Calculated properties

compound  space group  system  method  lowest optical phonon frequency at Γ (imaginary shown as negative) [cm^-1]
monoclinic ordered Na0.5Li1.5BF5  C2/m  ε_biax = +1% in the (001) plane, all other strains zero  r2SCAN  44.41